DFT results

Cu (111), bare, reaction HfCp(NMe2)3 → C11H22HfN3* + H* (by C-H scission; HfCp(NMe2)3 = (cyclopentadienyl)tris(dimethylamido)hafnium) at a full inhibitor layer of diethyl sulfide (bound by Et2S → C4H9S* + ½ H2; 2.7 per nm²), less one molecule per cell,, cell footprint 1.48 nm², gas pressure set to 10 Pa
functional: transition-state theory on rev-vdW-DF2//r2SCAN+rVV10
remark: not checked against measurements; an unconfirmed saddle; with estimated vibrations
Arrhenius activation energy of the surface reaction starting from the adsorbed state at 250 °C: 0.69 eV
log10 of the rate constant from the adsorbed state in s⁻¹ at 250 °C: 6.0
decadic logarithm of the reverse reaction rate constant, k in s⁻¹, at 250 °C: 11.9
log10 of the reaction probability per surface collision at 250 °C: -6.5

amorphous Si3N4 with 4.3 NH2 and 4.3 NH per nm², reaction N-H* + Ti(NMe2)4 → N-Ti(NMe2)3* + HNMe2 (Ti(NMe2)4 = tetrakis(dimethylamido)titanium) at a full inhibitor layer of acetic acid (bound by AcOH + NH2* → C2H3O2* + NH3; 4.3 per nm²), less one molecule per cell,, 1.16 nm² cell, gas at 10 Pa
functional: transition-state theory on rev-vdW-DF2//r2SCAN+rVV10
remark: not checked against measurements; from a constrained structure, not a true saddle; its edge-sharing tetrahedra may be unusually reactive; one patch of a glass that a learned potential made; the slab has a lower form; with estimated vibrations
Arrhenius activation energy of the surface reaction starting from the adsorbed state at 250 °C: 0.88 eV
log10 of the rate constant from the adsorbed state in s⁻¹ at 250 °C: 2.4
decadic logarithm of the reverse reaction rate constant, k in s⁻¹, at 250 °C: 11.5
log10 of the reaction probability per surface collision at 250 °C: -10.8

amorphous SiO$_{2}$ with 4.1 OH/nm², reaction O-H* + Ru(EtCp)2 → O-Ru(EtCp)* + EtCpH (Ru(EtCp)2 = bis(ethylcyclopentadienyl)ruthenium) at a full inhibitor layer of acetic acid (bound by AcOH + OH* → C2H3O2* + H2O; 3.4 per nm²), less one molecule per cell,, cell footprint 1.45 nm², gas pressure set to 10 Pa
functional: transition-state theory on r2SCAN+rVV10
remark: not checked against measurements; one patch of a glass that a learned potential made; the slab has a lower form; with estimated vibrations
Arrhenius activation energy of the surface reaction starting from the adsorbed state at 250 °C: 2.02 eV
log10 of the attempt frequency for reaction from the adsorbed state in s⁻¹ at 250 °C: 11.1
log10 of the rate constant from the adsorbed state in s⁻¹ at 250 °C: -8.4
decadic logarithm of the reverse reaction rate constant, k in s⁻¹, at 250 °C: 5.5
Arrhenius activation energy for desorption of the gaseous product at 250 °C: 1.21 eV
log10 of the frequency factor for desorption of the gaseous product in s⁻¹ at 250 °C: 17.7

amorphous Al$_{2}$O$_{3}$ with 7.2 OH/nm², reaction [C6H5S]* + MoO2Cl2 → Cl* + [C6H5S]MoO2Cl at a full inhibitor layer of benzenethiol (bound by PhSH + OH* → C6H5S* + H2O; 2.7 per nm²), cell footprint 1.11 nm², gas pressure set to 10 Pa
functional: transition-state theory on r2SCAN+rVV10
remark: not checked against measurements; from a constrained structure, not a true saddle; one patch of a glass that a learned potential made; the slab has a lower form; with estimated vibrations
Arrhenius activation energy of the surface reaction starting from the adsorbed state at 400 °C: 0.31 eV
log10 of the attempt frequency for reaction from the adsorbed state in s⁻¹ at 400 °C: 13.2
log10 of the rate constant from the adsorbed state in s⁻¹ at 400 °C: 10.9
decadic logarithm of the reverse reaction rate constant, k in s⁻¹, at 400 °C: 8.6
log10 of the reaction probability per surface collision at 400 °C: 0.0

W (110), bare, reaction HfCl4 → HfCl3* + Cl* at a full inhibitor layer of butylphosphonic acid (bound by BuPO3H2 → PC4H10O3* + ½ H2; 5.4 per nm²), cell footprint 1.48 nm², gas pressure set to 10 Pa
functional: transition-state theory on r2SCAN+rVV10
remark: not checked against measurements; from a constrained structure, not a true saddle; the inhibitors move aside, over an unknown barrier; the top may be a constrained point on the way into the layer; with estimated vibrations
Arrhenius activation energy of the surface reaction starting from the adsorbed state at 250 °C: 1.61 eV
log10 of the attempt frequency for reaction from the adsorbed state in s⁻¹ at 250 °C: 12.1
log10 of the rate constant from the adsorbed state in s⁻¹ at 250 °C: -3.4
log10(forward TOF / s⁻¹) at 250 °C, without the back reaction: -12.5

Ru (0001), bare, reaction HfI4 → HfI3* + I* at a full inhibitor layer of trimethoxy(propyl)silane (bound by Si(nPr)(OMe)3 → SiC6H15O3* + ½ H2; 1.9 per nm²), less one molecule per cell,, cell footprint 1.57 nm², gas pressure set to 10 Pa
functional: transition-state theory on optB88-vdW//r2SCAN+rVV10
remark: not checked against measurements; an unconfirmed saddle; with estimated vibrations
Arrhenius activation energy of the surface reaction starting from the adsorbed state at 250 °C: 0.26 eV
log10 of the rate constant from the adsorbed state in s⁻¹ at 250 °C: 10.6
decadic logarithm of the reverse reaction rate constant, k in s⁻¹, at 250 °C: 12.4
log10(forward TOF / s⁻¹) at 250 °C, without the back reaction: 3.9

bare (100) face of TiN, reaction [C5H9O2]* + MoO2Cl2 → Cl* + [C5H9O2]MoO2Cl* at a full inhibitor layer of pivalic acid (bound by tBuCOOH → C5H9O2* + ½ H2; 3.9 per nm²), cell footprint 1.78 nm², gas pressure set to 10 Pa
functional: transition-state theory on r2SCAN+rVV10
remark: not checked against measurements; from a constrained structure, not a true saddle; its electronic state is in doubt; the adsorbed precursor is ionized, so this holds only at about one per cell; the reference layer relaxed to a lower form; with estimated vibrations
Arrhenius activation energy of the surface reaction starting from the adsorbed state at 400 °C: 3.09 eV
log10 of the attempt frequency for reaction from the adsorbed state in s⁻¹ at 400 °C: 10.5
log10 of the rate constant from the adsorbed state in s⁻¹ at 400 °C: -12.6

amorphous HfO$_{2}$ with 6.7 OH/nm², reaction OH* + ethanedithiol → C2H5S2* + H2O (ethanedithiol = 1,2-ethanedithiol), cell footprint 1.19 nm², gas pressure set to 10 Pa
functional: transition-state theory on HSE06-D3(BJ)//r2SCAN+rVV10
remark: r2SCAN+rVV10 missed its lab check on sticking probabilities; a lower path may exist; one patch of a glass that a learned potential made
Arrhenius activation energy of the surface reaction starting from the adsorbed state at 250 °C: 0.55 eV
log10 of the rate constant from the adsorbed state in s⁻¹ at 250 °C: 7.2
log10 of the reaction probability per surface collision at 250 °C: 0.0